{"compound": "YAu", "space_group": "Cmcm", "system": "(100) surface, thickness t = 5.5 Å", "method": "hybrid DFT (HSE06)", "remark": "doubtful: it includes the strain energy of another functional's geometry", "surface energy [J/m²]": 1.12}
{"compound": "SrCuMnTe3", "space_group": "P21/m", "system": "(010) surface, 8.3 Å film", "method": "optPBE-vdW", "remark": "doubtful: it includes the strain energy of another functional's geometry", "surface energy [J/m²]": 0.42}
{"compound": "ScCu2Si", "space_group": "Cmcm", "system": "(001) surface, 9.5 Å film", "method": "DFT (PBEsol)", "surface energy [J/m²]": 1.94}
{"compound": "Ba₂SrS₃", "space_group": "P3̄m1", "system": "(101̄0) surface, thickness t = 7.6 Å", "method": "hybrid DFT (HSE06)", "surface energy [J/m²]": 0.87}